Al3Ir (P42/mnm), iron dopant on an iridium site, substituted fraction x = 1/8; r2SCAN meta-GGA; lattice constant a: 6.483 Å; lattice constant c: 6.470 Å; mean distance from the doped site to its 9 nearest neighbours: 2.440 Å; change in volume per atom: -0.815 %
AlAg4Mg3 (I4/mmm), cadmium dopant on a magnesium site (14-fold site), substituted fraction x = 1/15; r2SCAN meta-GGA; lattice constant a: 4.610 Å; lattice constant c: 13.13 Å; mean distance from the doped site to its 14 nearest neighbours: 3.054 Å; change in volume per atom: 0.187 %
Ta5HfC6 (C2/m), tin dopant on a tantalum site (site 3 of 3), substituted fraction x = 1/15; r2SCAN meta-GGA; lattice constant a: 5.523 Å; lattice constant b: 9.557 Å; lattice constant c: 5.505 Å; mean distance from the doped site to its 6 nearest neighbours: 2.271 Å; change in volume per atom: 1.045 %
Al2Pt4HfSc (P-6m2); r2SCAN meta-GGA; lattice constant a: 4.240 Å; lattice constant c: 8.703 Å
Bi2AuZr6 (P31m), scandium dopant on a zirconium site (11-fold site), substituted fraction x = 1/18; r2SCAN meta-GGA; lattice constant a: 7.918 Å; lattice constant c: 3.838 Å; mean distance from the doped site to its 11 nearest neighbours: 3.245 Å; change in volume per atom: 0.146 %
Ir3Ba2O8 (C2/m); r2SCAN meta-GGA; lattice constant a: 11.93 Å; lattice constant b: 6.449 Å; lattice constant c: 5.445 Å
Zn7MgS4Se4 (P3m1), iodine dopant on a selenium site (site 3 of 4), 8.33% I doping; r2SCAN meta-GGA; lattice constant a: 3.957 Å; lattice constant c: 26.08 Å; mean distance from the doped site to its 4 nearest neighbours: 2.813 Å; change in volume per atom: 2.572 %
MoTa2 (C2/m), iron dopant on a molybdenum site, substituted fraction x = 1/12; r2SCAN meta-GGA; lattice constant a: 9.799 Å; lattice constant b: 4.529 Å; lattice constant c: 5.568 Å; mean distance from the doped site to its 8 nearest neighbours: 2.740 Å; change in volume per atom: -0.885 %
Cu8Ni (I4/mmm); DFT (PBEsol); lattice constant a: 7.521 Å; lattice constant c: 3.556 Å
Al8CaSr3 (R3m), barium dopant on a strontium site (next to 12 Al, 3 Ca and 1 Sr), substituted fraction x = 1/12; r2SCAN meta-GGA; lattice constant a: 5.802 Å; lattice constant c: 28.42 Å; mean distance from the doped site to its 16 nearest neighbours: 3.454 Å; change in volume per atom: 0.641 %
AlGa2As3 (Cc), carbon dopant on an arsenic site (site 3 of 3), substituted fraction x = 1/24; r2SCAN meta-GGA; lattice constant a: 11.84 Å; lattice constant b: 6.884 Å; lattice constant c: 7.642 Å; mean distance from the doped site to its 4 nearest neighbours: 2.030 Å; change in volume per atom: -2.565 %
Ga7AlTe4Se4 (P3m1); r2SCAN+D3(BJ); lattice constant a: 3.921 Å; lattice constant c: 33.09 Å